Simulation summary

ZrSSe on ZrS2 with the Se plane at the interface (Se-Zr-S upward), AbC CbA stacking, sites lettered from the bottom, anions in capitals, strained to a common lattice
functional: r²SCAN+rVV10
remark: not checked against measurements
total energy relative to the AbC AcB stacking: 65.60 meV per unit cell
vdW gap d_vdW (atomic plane to atomic plane): 3.635 Å
ΔV (top vacuum − bottom vacuum): 83.8 mV

ZrSSe (Se/Zr/S, bottom to top) atop monolayer PtSe2, AbC BaC stacking, sites lettered from the bottom, anions in capitals, strained to a common lattice
functional: optB86b-vdW
remark: not checked against measurements; sensitive to the choice of valence shells
total energy relative to the AbC AcB stacking: -16.60 meV per unit cell
vdW gap d_vdW (atomic plane to atomic plane): 2.986 Å

an antiparallel bilayer of CdI2-type ZnBr2 on SnSe2 midway between AbC AcB and AbC BaC stacking, sites lettered from the bottom, anions in capitals, strained to a common lattice
functional: r²SCAN+rVV10
remark: not checked against measurements
total energy relative to the AbC AcB stacking: 13.70 meV per unit cell
vdW gap d_vdW (atomic plane to atomic plane): 3.367 Å
ΔV (top vacuum − bottom vacuum): 82.9 mV

a bilayer of PtSSe (S-Pt-Se from the bottom) on SnS2 midway between AbC AcB and AbC BaC stacking, sites lettered from the bottom, anions in capitals, strained to a common lattice
functional: HSE06-D3(BJ) on r²SCAN+rVV10 geometries
remark: not checked against measurements; sensitive to the layer spacing, which this method didn't relax
total energy relative to the AbC AcB stacking: 24.12 meV per unit cell

a bilayer of ZrSSe (S-Zr-Se from the bottom) on SnSe2 in AbC CbA stacking, sites lettered from the bottom, anions in capitals, strained to a common lattice
functional: optB86b-vdW
remark: not checked against measurements; sensitive to the choice of valence shells
total energy relative to the AbC AcB stacking: 63.16 meV per unit cell
vdW gap d_vdW (atomic plane to atomic plane): 3.576 Å